Calculated properties

crystal & space group & case & functional & remark & result \\
\hline
the reaction SiH4* → SiH3* + H* on Si-terminated NiSi2(111) precovered with 1.7 PF3 per nm² & - & 1.15 nm² cell & RPBE//rev-vdW-DF2 & the reactant is unbound in this method, so this means little & activation energy from the adsorbed reactant 0.87 eV \\
Ni$_2$Si & #62 & Pt impurity, rich limits from the elemental reference phases or the onset of spontaneous vacancy formation, neglecting secondary compound phases & RPBE on r2SCAN geometries & the same calculation in r2SCAN missed its lab check & activation energy for Ni-vacancy-mediated diffusion at equilibrium under Ni-rich conditions, referenced to the most stable site 2.12 eV; Q (V_Ni mechanism, equilibrium, Si-rich, from the most stable site) 1.35 eV \\
a single Ta adatom on Cu(100) under 3% of biaxial tension & - & - & transition-state theory on RPBE with r2SCAN+rVV10's prefactor & not checked against measurements; the adatom is metastable, as it's lower once it enters or rearranges the surface; functionals disagree on its spin & k$_{hop}$ per path along the easiest direction (T = 25 °C) 4.4 s⁻¹; k$_{hop}$ per path along the easiest direction (T = 100 °C) 1000 s⁻¹; k$_{hop}$ per path along the easiest direction (T = 250 °C) 490000 s⁻¹; k$_{hop}$ per path along the easiest direction (T = 400 °C) 1.5e+07 s⁻¹ \\
Zn-Si co-doped wurtzite GaN with 8.33% Zn and 8.33% Si on the cation sites & - & (0001) film biaxially strained by +2%, one Ga$_{40}$Zn$_4$Si$_4$N$_{48}$ SQS, P reversal in 48 f.u., lowest path found, path unconstrained & LDA & not checked against measurements & ferroelectric switching barrier 100.0 meV per formula unit \\
amorphous Ga-Zn mixed oxide with a molar Ga-to-Zn ratio of 5:1 & - & Ga atom (bonded to 4 O; 2.66 Å from the defect) (the lower in coupling of 2 such) at an O vacancy with two H 2.7 and 4.2 Å away (charge +2; as one H on metal and a hydroxyl; the missing O was bonded to 3 Ga; the metals nearest to the vacant site are Ga at 2.0 Å, Ga at 2.1 Å, Ga at 2.4 Å, Ga at 2.8 Å and Ga at 3.4 Å) & r²SCAN & such values missed their lab check; a learned potential made the glass & ⁷¹Ga QCC (C_Q) 19.3 MHz; quadrupolar asymmetry parameter η$_Q$ 0.14 \\
bare zinc-blende ZnS(110) & - & N atom (bonded to 2 H and C, and to Zn of the surface; donating an H bond to S) of intact adsorbed aniline, at a coverage of 0.82/nm² & PBEsol ΔSCF on r2SCAN+rVV10 geometries & not checked against measurements & N 1s binding energy shift relative to N bonded to 2 H and C in gas-phase aniline 0.29 eV \\
MeCp adsorbed on Si-terminated HfSi(210) (axes b < c < a) & - & - & rev-vdW-DF2 & - & closest C(ads)–Hf(surf) contact 2.49 Å; longest intra-adsorbate C-C bond length 1.50 Å \\
ferroelectric Pca2_1 ZrO$_2$(001) film sandwiched between Mo(110) electrodes under short-circuit conditions & - & 8 cation planes thick, bcc Mo strained to fit the film, abrupt single-domain model, polarization counted from cubic fluorite, with 1/2 O removed for each outermost cation at its top interface, polarized away from the top interface & PBEsol with a finer k-mesh on r2SCAN+rVV10 geometries & the same calculation in HSE06 missed its lab check & n-type SBH (polarization away from the interface) 1.12 eV; electron injection barrier at the electrode to which the polarization points 1.19 eV; p-type SBH (polarization away from the interface) 2.73 eV; p-type SBH (polarization into the interface) 2.66 eV \\
bare (110)-oriented tungsten surface & - & C atom (bonded to 3 H and C) of intact adsorbed Si(nPr)Cl3, at a coverage of 0.88/nm² & r2SCAN+rVV10 & at best metastable, as a reacted form is lower & minimum C–H bond length 1.09 Å; longest C–H bond 1.10 Å; d_C-C 1.52 Å; height above the topmost non-hydrogen atom of the adsorbate-free surface 3.9 Å \\
β-Si$_3$N$_4$(0001), 6.0 nm⁻² NH$_2$ + 6.0 nm⁻² NH, + 5.3 nm⁻² HCl & - & one impact of a neutral 25 eV Ar atom, vertical incidence, aimed 0.1 Å from the highest Si, line passing 1.22 Å from an H at z = +4.1 Å and 0.33 Å from an H at z = +3.1 Å (z up from the top), slab 0 K & r2SCAN molecular dynamics & not checked against measurements; a longer run might end differently; an atom too slow to escape was removed all the same; one trajectory, not a mean & number of unrestored bonds in the slab between the remaining atoms, after relaxing 0.00; number of bonds formed in the slab between the remaining atoms after relaxation 0.00 \\
NW$_2$ & #141 & substitutional vanadium impurity at the W site & r²SCAN & not checked against measurements; the host's order may not be its lowest; the ideal crystal is unstable in this method & V impurity formation energy, referenced to bulk V and bulk W -1.57 eV \\
substitutional Cl on the Ni sublattice at the NiAl(110)/N-terminated wurtzite AlN(000-1) coincidence interface & - & 0.93 nm² of interface per solute atom, surface cell ratio 8:11, relative rotation 12.4°, residual AlN strain 3.7% / -2.7% & r²SCAN & this method missed its lab check; an idealized interface, with no sites tried inside the AlN; a lower, rearranged form isn't counted; the conductor would break within itself first & free-surface minus interface segregation energy per solute atom (Rice-Wang, negative = embrittling), with the solute on the NiAl fracture surface -1.98 eV; ΔW$_{sep}$ (solute on the NiAl fracture surface) -0.34 J m⁻² \\
interstitial Ge atom close to the interface of HfO$_2$/SiO$_2$ with Si$_{0.75}$Ge$_{0.25}$(001) pseudomorphically strained to Si & - & 1.4 Å into the amorphous SiO2 from interface 4, the lower (001) face of Si0.75Ge0.25 against SiO2, bonded to 3 O at charge +2, bonded to 1 H + 1 O + 2 Si at charge 0 & r²SCAN & one site in one model; the defect moves or rebonds away from this site; not converged with the cell's size; its depth differs with its charge; the same calculation in HSE06 missed its lab check & disproportionation energy U_eff for 2 D^q → D^(q+1) + D^(q−1), q = +1 -1.93 eV \\
fcc Al Σ5 (210)[001] symmetric tilt grain boundary with Mg segregant & - & substitutional solute on the Al site, 2.8 atoms nm⁻² & r2SCAN + Landauer transport & this method missed its lab check on pure metals' clean boundaries; may not be converged & increase in resistance-area product over the clean boundary 0.117 fΩ m²; AR 0.554 fΩ m²; average electron reflection coefficient 43.9 %; Landauer conductance per unit area 0.7924 ×10¹⁵ S/m² \\
hydroxylated α-Al$_2$O$_3$(0001) with 15.3 bridging OH/nm² & - & reaction O-H* + Mn(EtCp)2 → O-Mn(EtCp)* + EtCpH (first ligand exchange), surface supercell of 1.37 nm² & transition-state theory on r2SCAN+rVV10 & this method missed its lab check on barriers; crowded by its periodic images & log10 k (s⁻¹) for barrier crossing from the adsorbed state, 100 °C 1.5; log10 k (s⁻¹) for barrier crossing from the adsorbed state, 200 °C 4.0; log10 k (s⁻¹) for barrier crossing from the adsorbed state, 300 °C 5.6; log10 k (s⁻¹) for barrier crossing from the adsorbed state, 400 °C 6.7 \\
otherwise adsorbate-free GaAs(110) surface & - & reaction SH* → S* + H* (decomposition of an adsorbed fragment; the group's H moves to a surface As atom that is bonded to its site) at two bonded surface atoms (Ga-SH and As-H), surface supercell of 1.35 nm² & ωB97M-V//r2SCAN+rVV10 & not checked against measurements & E$_{rxn}$ to the product, at the best site located 0.95 eV \\
interstitial H near the pseudomorphic Al$_{0.5}$Ga$_{0.5}$N/GaN(0001) interface & - & 0.1 Å into the Al0.5Ga0.5N from interface 2, the N face, (000-1), of GaN against Al0.5Ga0.5N, bonded to 1 Ga + 1 N at charge +1, bonded to 2 Al + 1 Ga at charge -1, Fermi level at the VBM of GaN, against H2 molecules & HISS & one site in one model; not checked against measurements & formation energy, charge state +1 -1.10 eV; formation energy, charge state 0 3.07 eV; formation energy, charge state -1 5.17 eV \\
one adsorbed indium atom at a step with a triangular microfacet (B type) on the (0001) surface of ruthenium & - & - & transition-state theory on PBEsol & the same calculation in r2SCAN+rVV10 missed its lab check on barriers & hopping rate per path for step descent at 25 °C 120000 s⁻¹; hopping rate per path for step descent at 100 °C 3e+06 s⁻¹; hopping rate per path for step descent at 250 °C 1.2e+08 s⁻¹; hopping rate per path for step descent at 400 °C 9e+08 s⁻¹ \\
V_O + Cl near the interface of o-Hf$_{0.5}$Zr$_{0.5}$O$_2$(100) on amorphous Al$_2$O$_3$ & - & within non-crystalline Al$_2$O$_3$, 0.0 Å from interface no. 1 & HSE06 & one site in one model & net spin moment of the cell at charge -1 0.00 Bohr magnetons; distance from the Cl atom to its nearest bonded neighbor, Al, in the -1 charge state 2.399 Å; atomic charge of Cl in the intrinsic atomic orbital basis, charge state -1 -0.07 e \\
bixbyite In$_2$O$_3$ & #206 & substitutional Mg impurity at the In site adjacent to the In vacancy, In sites: CN = 6 to O, d$_{avg}$ = 2.18 Å, and CN = 6 to O, d$_{avg}$ = 2.19 Å, M = 4 μB (q = +2), 3 μB (q = +1) & r²SCAN & the same atoms are lower as another defect; one charge would lose its carrier to a band; the host also self-traps holes; such energies were too low in their lab check & vertical optical ionization energy, hole to the valence band, initial charge state +2 0.25 eV \\
monoclinic HfO2 & P21/c & In on Hf's site next to Zr on Hf's site, charge 0, spin 1/2, about C1 symmetry, nucleus: In with 7 O at 2.09 to 2.49 Å, part of the defect, 2.49 Å from the atom with the most spin & PBEsol on HSE06 geometries & the isotropic part lacks core polarization & A$_{iso}$(¹¹⁵In) -73.5 MHz; ¹¹⁵In dipolar hyperfine coupling T (A∥ = A$_{iso}$ + 2T) 2.61 MHz \\
AlIr & #221 & substitutional Pt impurity at the Ir site & r²SCAN & - & q$_{Bader}$(Pt) -2.12 e; Pt magnetic moment 0 Bohr magnetons; trace of the relaxation volume tensor 2.2 Å³; closest Pt-Al contact 2.60 Å; closest Pt-Ir contact 3.00 Å \\
hydroxylated (101) surface of α-cristobalite SiO$_2$, 4.9 OH nm⁻², all single silanols & - & reaction O-Cu(hfac)* + H2 → O-CuH* + Hhfac (co-reactant's ligand exchange; following O-H* + Cu(hfac)2 → O-Cu(hfac)* + Hhfac; the grafted Cu is bonded to one O of the surface), surface supercell of 1.63 nm² & HSE06-D3(BJ)//r2SCAN+rVV10 & not checked against measurements & energy of adsorption before reaction, with negative values for bound states -0.20 eV; overall reaction energy, from separated reactants to separated products 1.36 eV; energy of reaction from isolated reactants to adsorbed products, before any product desorbs 0.86 eV; energy cost of desorbing the gaseous product from the surface 0.51 eV \\
the first intermediate in the aqueous cleavage of the Si-O bond of SiF3-OSn(OH)3 (a cluster model of a silicate of Sn) by H3PO4 & - & 3 further explicit waters, etchant at 1 mol/L, associative path; at this point: adduct & B3LYP-D4/C-PCM & - & Si-O bond distance (bond to the leaving group) 1.612 Å \\
zinc-blende AlP & #216 & H at an interstitial site, net charge +1 e & r2SCAN + T-matrix & not checked against measurements; the defect's scattering is probably a little low; a charged defect's resonance can depend on the cell's size; rough, as an atom is too loosely held to be harmonic & ν$_{res}$, lowest resonant scattering frequency of phonons, sharp or broad, from phase shifts 1.5 THz \\
O vacancy near the Al$_2$O$_3$/Ga-terminated GaAs(001) interface & - & 5.9 Å into the amorphous Al2O3 from interface 2, the lower cation-terminated (001) face of GaAs against Al2O3, at a site bonded to 3 Al, Fermi level at the VBM of GaAs, against O2 molecules & HSE06 & one site in one model; includes a wider rearrangement of the stack; a lower structure may be missing; not checked against measurements & formation energy, charge state +2 3.02 eV \\
process HF + Si(OH)$_3$(OSc(OH)$_2$(H$_2$O)) → Si(OH)$_4$ + ScF(OH)$_2$(H$_2$O) in the aqueous phase & - & 1 mol dm⁻³ in pure water, undissociated forms, no explicit solvent & DLPNO-CCSD(T)/CBS//B3LYP-D4 plus ωB97M-V/SMD solvation & checked against only a few measurements; the continuum hydrates HF too weakly & reaction free energy at 25 °C -42.9 kJ mol⁻¹ \\
NV$_2$ & #162 & C at an interstitial site, lowest-energy site, C coordinated by 6 V and 1 N, host N pushed off lattice sites & r²SCAN & - & closest C-V contact 1.96 Å; closest C-N contact 2.53 Å; separation between C and the nearest non-vacant V site of the ideal lattice 1.88 Å; distance from C to the nearest N vacancy 2.1 Å \\
aqueous conversion of [Bi(H2PO4)2(H2O)4]⁺ (distorted pentagonal pyramidal, singlet, ligand bound by 2 phosphoryl O, protonated at phosphoryl O ×4) to [Bi(H2PO4)2(H2O)3]⁺ (square pyramidal, singlet, ligand bound by 2 phosphoryl O, protonated at phosphoryl O ×4) & - & balanced by liquid water; ligand, in any protonation state: phosphate & LC-ωPBE-D3(BJ)/SMD//B3LYP-D4 with no outer waters & not checked against measurements & standard Gibbs free energy change at 25 °C 2.6 kJ mol⁻¹ \\
O dangling bond (backed by one Si) with added H near the interface of amorphous SiO2 on monolayer MoS2 & - & within non-crystalline SiO$_2$, 0.5 Å from interface no. 1 & HSE06+D3(BJ) & one site in one model; a lower structure may be missing; this method missed its lab check & passivation reaction energy (negative if exothermic) exchanging atoms with H$_2$ molecules at a Fermi level at mid-gap of monolayer MoS$_2$ -2.63 eV \\
excess Ga atom in non-crystalline Mo$_2$C & - & largest-void insertion with ionic relaxation, mean of the per-site values & r²SCAN & a learned potential made the glass & Bader charge of Ga at the saddle point of the lowest-barrier hop 0.01 e; Bader volume of Ga at the transition state of the easiest hop 12.5 Å³; magnetic moment of Ga at the easiest hop's saddle 0 Bohr magnetons; distance between Ga and the closest neighboring atom at the saddle point of the lowest-barrier jump 2.12 Å \\
acetic acid adsorbed on hydroxylated MgO(111), with 13.1 bridging OH per nm² & - & coverage 1.09 per nm², intact & rev-vdW-DF2//r2SCAN+rVV10 & not checked against measurements & E$_{ads}$ (negative for stable adsorption) -0.82 eV \\